Formula; System; Functional; Remark; Reaction energy (each species adsorbed separately) [eV]
H₂O* dissociation to OH* and H* on the Ru(0001) surface with 1.9 preadsorbed EtCp ligands per nm²; slab area 1.59 × 10⁻¹⁴ cm² per cell; RPBE//rev-vdW-DF2; not checked against measurements; -0.46